{"compound": "vertical MoTeSe/MoS2 heterostructure of monolayers", "method": "HSE06 with r2SCAN's spin-orbit shift", "calculated energy gap of MoS2 [eV]": 2.07, "calculated energy gap of MoTeSe [eV]": 1.59}
{"compound": "vertical WTe2/PtTeS heterostructure of monolayers", "method": "HSE06 with r2SCAN's spin-orbit shift", "remark": "unreliable, as it has next to no gap", "calculated energy gap of PtTeS [eV]": 1.23, "calculated energy gap of WTe2 [eV]": 1.14}
{"compound": "vertical LaOI/SnS heterostructure of monolayers", "method": "HSE06 with r2SCAN's spin-orbit shift", "calculated energy gap of SnS [eV]": 2.13, "calculated energy gap of LaOI [eV]": 4.50}
{"compound": "vertical MoSTe/Mo0.75W0.25S2 heterostructure of monolayers", "method": "HSE06 with r2SCAN's spin-orbit shift", "calculated energy gap of Mo0.75W0.25S2 [eV]": 2.06, "calculated energy gap of MoSTe [eV]": 1.49}
{"compound": "vertical WSe2/PtS2 heterostructure of monolayers", "method": "HSE06 with r2SCAN's spin-orbit shift", "calculated energy gap of PtS2 [eV]": 2.62, "calculated energy gap of WSe2 [eV]": 1.72}
{"compound": "vertical WSeTe/MoSSe heterostructure of monolayers", "method": "HSE06 with r2SCAN's spin-orbit shift", "calculated energy gap of MoSSe [eV]": 1.94, "calculated energy gap of WSeTe [eV]": 1.49}
{"compound": "vertical SnO/MoSeTe heterostructure of monolayers", "method": "HSE06 with r2SCAN's spin-orbit shift", "calculated energy gap of MoSeTe [eV]": 1.59, "calculated energy gap of SnO [eV]": 3.96}
{"compound": "vertical MoSSe/WTeS heterostructure of monolayers", "method": "HSE06 with r2SCAN's spin-orbit shift", "calculated energy gap of WTeS [eV]": 1.65, "calculated energy gap of MoSSe [eV]": 1.94}